Ge(100)-(2×1), with one OH and one H on each dimer, and every OH on the same side of the row, surface O atom (bonded to Ge, and to Hf of the adsorbate; level with the adsorbate-free surface's top heavy atom) beside the adsorbed product of the step O-H* + Hf(NEtMe)4 → O-Hf(NEtMe)3* + HNEtMe, coverage 0.78 per nm² by PBEsol ΔSCF on r2SCAN+rVV10 geometries (remark: its lab check passed, but had no case like this; the product may have lower forms) => E$_B$(O 1s) (adsorbate-free surface E$_{vac}$ = 0, calibrated to one experimental line) 534.83 eV